DFT results

formula; system; functional; remark; Rh 3d5/2 core-level binding energy (CLBE, Fermi-level reference, aligned to one measured peak) [eV]; Rh 3d5/2 binding energy shift relative to the substrate peak [eV]; ΔBE_initial(Rh 3d5/2) vs. substrate peak [eV]; core-hole screening contribution to the Rh 3d5/2 BE shift relative to the substrate signal [eV]
adsorbate-free Rh(111); "surface Rh atom (bonded to 9 Rh, and to Cl and Mo of the adsorbate; 0.1 Å above the adsorbate-free surface's top heavy atom; one of 2 alike) beside the adsorbed product of the step MoOCl4 → MoOCl3* + Cl*, coverage 1.01 per nm²"; r2SCAN ΔSCF on r2SCAN+rVV10 geometries; "its lab check passed, but had no case like this; the product may have lower forms"; 306.92; -0.30; -0.38; 0.08